the gas-phase electron-impact dissociative ionization e + SnHCl → SnH⁺ + Cl + 2e was studied in ωB97M-V//ωB97X-D3(BJ) (remark: not checked against measurements), where its thermochemical reaction threshold ΔE(0 K) equals 11.11 eV.
Within transition-state theory on optB88-vdW//r2SCAN+rVV10, the reaction O-[C3H9Si]* + HfCp2Me2 → O-Hf(C5H5)2Me* + [C3H9Si]Me (HfCp2Me2 = bis(cyclopentadienyl)dimethylhafnium) at a full inhibitor layer of (dimethylamino)trimethylsilane (bound by SiMe3(NMe2) + H* → SiC3H9* + C2H7N; 2.5 per nm²) on amorphous HfO2 with 6.7 OH/nm² (at a gas pressure of 10 Pa, in a 1.19 nm² simulation cell) (remark: not checked against measurements; from a constrained structure, not a true saddle; one patch of a glass that a learned potential made; with estimated vibrations) is found to have a log10(k/s⁻¹) from the adsorbed state at 250 °C of -24.7.
Within rev-vdW-DF2, cyclo[CH(SiCl3)CHCHCHCH] adsorbed on Si-terminated ZrSi2(021) (axes c < a < b) is found to have a change in zero-point energy upon adsorption of 0.02 eV, a sum of net atomic Bader charges over the adsorbate of -1.19 e, a work-function difference between the surface with and without the adsorbate, one adsorbate per 0.92 nm² of -0.34 eV and a highest unscaled harmonic adsorbate frequency ω_max of 3123 cm⁻¹.
Within LAK on r2SCAN geometries, an In atom (bonded to 6 O; 3.35 Å from the defect) at an O vacancy holding one H (charge -1; as H on metal; the missing O was bonded to 2 Ga and 1 Zn; nearest metals Zn at 1.9 Å, Ga at 2.0 Å, Ga at 2.7 Å, Ga at 3.2 Å and In at 3.4 Å) in amorphous mixed oxide of indium, gallium and zinc in the atomic proportions 1:3:2 (remark: such values missed their lab check, which had only other elements; a learned potential made the glass; metals trap two of the electrons, and in HSE06 such forms are almost never as stable as charge +1) is found to have an indium-115 quadrupolar coupling C_Q of 351 MHz.
Within DD-PBE0, the N_O defect in a-Ga-Zn-O (Ga/Zn = 1/2) (O site, originally CN = 3 with r(O–Ga) = 1.83, 1.85 Å and r(O–Zn) = 1.99 Å) (remark: a learned potential made the glass; not checked against measurements, and a related check on crystals missed; one site in one model) is found to have a (+/−) charge transition level below the CBM of 2.06 eV and a (+/−) charge transition level above the VBM of 1.91 eV.
Within PBEsol (partly with r2SCAN force constants) + T-matrix and Boltzmann transport, aluminum-site zirconium in zinc-blende aluminum arsenide (q = +1, without phonon-carrier scattering) (remark: the same calculation in r2SCAN missed its lab check on dopants that give free carriers; the defect's scattering is probably a little low) is found to have a defect concentration for a 10% reduction in lattice thermal conductivity at 300 K of 2.5e+18 cm^-3 and a defect concentration for a 50% reduction in lattice thermal conductivity at 300 K of 4.5e+19 cm^-3.
Bi impurity at the Σ7 (321)[-111] symmetric tilt grain boundary of face-centered cubic Al (solute concentration at the boundary of 1 atom/1.19 nm²) was studied in RPBE (remark: only its sign in r2SCAN was checked against measurements), where its Rice-Wang change in cleavage work per impurity atom (negative when embrittling), impurity at its minimum-energy site on either cleaved surface equals -1.12 eV.
Within a collision-limit estimate on ωB97M(2)//PBE0-D3(BJ), the gas-phase reaction Mo(cod)(CO)4 → Mo(CO)4 + cod (cod: 1,5-cyclooctadiene) (remark: not checked against measurements) is found to have a log10 of an upper bound on the high-pressure rate constant in s⁻¹ at 200 °C of -7.5, a log10 of an upper bound on the high-pressure rate constant in s⁻¹ at 300 °C of -2.6 and a log10 of an upper bound on the high-pressure rate constant in s⁻¹ at 400 °C of 0.8.
Within HSE06 (relaxed in HSE06), self-trapped holes (a peroxide at charge +2) in amorphous Ga-Zn oxide (Ga:Zn = 5:1) (on atoms within a few Å of an O site at the top of the valence band, originally bonded to Ga at 1.90 Å, Ga at 1.90 Å, Zn at 2.07 Å, Ga at 2.29 Å) (remark: a learned potential made the glass; not checked against measurements, and a related check on crystals missed; one site in one model) is found to have a (2+/0) charge transition level below the CBM of 2.47 eV, a (2+/+) charge transition level below the CBM of 2.10 eV, a donor ionization energy (+/0) of 2.83 eV, a (2+/0) charge transition level above the VBM of 1.06 eV, a (2+/+) charge transition level above the VBM of 1.42 eV and a (+/0) charge transition level above the VBM of 0.69 eV.
Within HSE06 on r2SCAN geometries, an O atom (bonded to 4 In; 3.10 Å from the defect) at interstitial H (charge -1; as H on metal; nearest metals Ga at 1.5 Å, Ga at 3.0 Å, In at 3.0 Å, Ga at 3.1 Å and Ga at 3.2 Å) in a-InGaO (In:Ga = 3:1) (remark: such values missed their lab check; a learned potential made the glass; usually not the lowest form at this charge) is found to have a nuclear quadrupole coupling constant C_Q of ¹⁷O of 4.22 MHz.
V_O near the a-HfO2/a-InGaZnO4 interface (1.5 Å into the amorphous HfO2 from interface 2, total charge +1, reaction: H in the O vacancy → the vacancy + H on a nearby anion) was studied in DFT-HSE06 (remark: one path at one site in one model; not checked against measurements), where its E_TS − E_IS equals 1.08 eV, its activation energy of the reverse reaction equals 0.92 eV and its ΔE = E_final − E_initial equals 0.16 eV.
Within HSE06-D3(BJ)//r2SCAN+rVV10, the reaction O-SiMe2(NMe2)* + H2O2 → O-SiMe(NMe2)(OMe)* + H2O (oxidant's insertion; following O-H* + SiMe2(NMe2)2 → O-SiMe2(NMe2)* + HNMe2; the grafted Si is bonded to one O of the surface) on α-cristobalite SiO2(101) terminated by 4.9 non-geminal single silanol groups per nm² (1.63 nm² slab cell) (remark: not checked against measurements; a structure isn't fully relaxed) is found to have an activation barrier from the adsorbed state of 2.39 eV, a saddle-point energy relative to the separated reactants of 1.73 eV and a barrier for the back reaction of the adsorbed products of 6.05 eV.